Calculated properties

Calculations on Se1 Sn1 Te2 Zn2 [P3m1] with rev-vdW-DF2 yield a density of states within about 0.2 eV of the Fermi level of 0.161 states/eV per atom.
With DFT-PBEsol, we obtain for C2 Nb1 Ti1 [R3̄m] (under +3.6% shear between [11̄00] and [112̄0]) a density of states within about 0.2 eV of the Fermi level of 0.320 states/eV per atom, a mean Fermi velocity of 6.035 10⁵ m/s, an energy relative to the unstrained cell of 9.283 meV/atom and a shear stress of 7.860 GPa.
With DFT (r2SCAN), we obtain for Co2 Ru1 Si6 [P3̄m1] ((112̄0) plane strained biaxially by +2%) a density of states within about 0.2 eV of the Fermi level of 0.340 states/eV per atom and a mean in-plane stress, positive in tension of 5.167 GPa.
Calculations on hexagonal FeTe with DFT-PBE yield a density of states within about 0.2 eV of the Fermi level of 0.995 states/eV per atom, a mean Fermi velocity of 2.811 10⁵ m/s, a spin polarisation near the Fermi level of -33.59 % and a largest spin moment on one atom of 1.884 μB. Experimentally, FeTe (P4/nmm) has an ordered moment of 2 μB (for Fe).
Calculations on Co1 Cu1 [P6₃/mmc] ((0001) plane strained biaxially by +1%) with AM05 yield a density of states within about 0.2 eV of the Fermi level of 1.033 states/eV per atom, a mean Fermi velocity of 3.057 10⁵ m/s, a spin polarisation near the Fermi level of -66.52 % and a largest spin moment on one atom of 1.530 μB.
Calculations on Ag1 Ca2 Sn1 [Amm2] ((100) plane strained biaxially by +2.4%) with DFT-PBEsol (remark: doubtful: the k-mesh, or the interpolation on it, may be too coarse) yield a density of states within about 0.2 eV of the Fermi level of 0.577 states/eV per atom and a mean Fermi velocity of 4.148 10⁵ m/s.
With DFT-PBE, we obtain for NbWO5 [Amm2] a density of states within about 0.2 eV of the Fermi level of 0.462 states/eV per atom.
Calculations on C2 Ge2 Si3 Zr1 [R3m] (external pressure of 16 GPa) with GFN1-xTB (tight binding) yield a density of states within about 0.2 eV of the Fermi level of 0.516 states/eV per atom.
Calculations on Mo1 Nb2 Si6 [C222] with TPSS yield a density of states within about 0.2 eV of the Fermi level of 0.324 states/eV per atom.
With AM05, we obtain for α-Sn [Fd-3m] (at 3 GPa) (remark: doubtful) a density of states within about 0.2 eV of the Fermi level of 0.056 states/eV per atom.
Calculations on Ge1 Pd2 Pt2 Si3 [Pm] (external pressure of 20 GPa) with optB88-vdW yield a density of states within about 0.2 eV of the Fermi level of 0.230 states/eV per atom.
Calculations on Pt3PdGe2Si2 [Pm] (-1.6% uniaxial strain along [100]) with DFT-PBEsol yield a density of states within about 0.2 eV of the Fermi level of 0.246 states/eV per atom, an energy relative to the unstrained cell of 2.078 meV/atom and a uniaxial stress, positive in tension of -2.775 GPa.
Calculations on Ba2 S6 Ti1 V1 [P3̄m1] ((0001) plane strained biaxially by +2%) with DFT-PBEsol (remark: doubtful) yield a density of states within about 0.2 eV of the Fermi level of 0.357 states/eV per atom and a spin polarisation near the Fermi level of 36.19 %.
Calculations on Ge1 Sc2 Se2 Te2 [R3m] with rVV10 yield a density of states within about 0.2 eV of the Fermi level of 0.230 states/eV per atom.
With AM05, we obtain for Ge1 Lu1 Pd1 [P6₃mc] a density of states within about 0.2 eV of the Fermi level of 0.560 states/eV per atom.
With DFT-PBEsol, we obtain for Al1 P3 Sc2 [P6̄m2] (external pressure of 5 GPa) a density of states within about 0.2 eV of the Fermi level of 0.193 states/eV per atom.
Calculations on Sc6BiSb [P-6m2] with DFT (LDA) yield a density of states within about 0.2 eV of the Fermi level of 1.436 states/eV per atom.
With DFT-PBE, we obtain for zinc-blende GaBi [F-43m] a density of states within about 0.2 eV of the Fermi level of 0.124 states/eV per atom, a shear modulus (Hill average) of 19.18 GPa, a Young's modulus (Hill average) of 48.83 GPa, an elastic constant C11 of 53.51 GPa, an elastic constant C12 of 27.08 GPa and an elastic constant C44 of 24.61 GPa.
With DFT (LDA), we obtain for Au2 O4 Sn1 Zn1 [P3̄m1] a density of states within about 0.2 eV of the Fermi level of 0.640 states/eV per atom.
With DFT (LDA), we obtain for B1 Ni1 [P6₃/mmc] a density of states within about 0.2 eV of the Fermi level of 0.550 states/eV per atom and a mean Fermi velocity of 3.910 10⁵ m/s.
Calculations on Pt1 Si4 Ti1 Zr2 [Pm] ((100) plane strained biaxially by +1%) with DFT-PBE yield a density of states within about 0.2 eV of the Fermi level of 0.496 states/eV per atom, an energy relative to the unstrained cell of 1.773 meV/atom and a mean in-plane stress, positive in tension of 1.563 GPa.
Calculations on Mn2Co4GaSi [R-3m] with DFT (LDA) yield a density of states within about 0.2 eV of the Fermi level of 0.397 states/eV per atom, a spin polarisation near the Fermi level of 86.02 % and a largest spin moment on one atom of 3.023 μB.
With DFT-PBEsol, we obtain for Fe3Pt2Ni3 [Pmmm] (-1% biaxial strain in the (010) plane) a density of states within about 0.2 eV of the Fermi level of 0.718 states/eV per atom, a spin polarisation near the Fermi level of -39.23 %, a largest spin moment on one atom of 2.828 μB, an energy relative to the unstrained cell of 2.444 meV/atom and a mean in-plane stress, positive in tension of -3.239 GPa.
With PW91, we obtain for ZrTiSi4 [Amm2] (+2% biaxial strain in the (001) plane) a density of states within about 0.2 eV of the Fermi level of 0.261 states/eV per atom.